Computed values

Calculations on the reaction Ru(EtCp)(NC4H4) → Ru(EtCp)* + NC4H4* (Ru(EtCp)(NC4H4) = (ethylcyclopentadienyl)(pyrrolyl)ruthenium) on pristine Ru(0001) (1.01 nm² cell) with r2SCAN+rVV10 (remark: crowded by its periodic images) yield a d<sub>TS</sub>(Ru–N) of the bond cleaved in the reaction of 2.68 Å, a smallest of the 4 scissile ruthenium–carbon bond distances at the transition state of 3.70 Å, a longest ruthenium–carbon distance in the transition state among the 4 such bonds broken in the reaction of 4.96 Å and a lower bound for the imaginary normal-mode frequency of the first-order saddle point of 68 1/cm.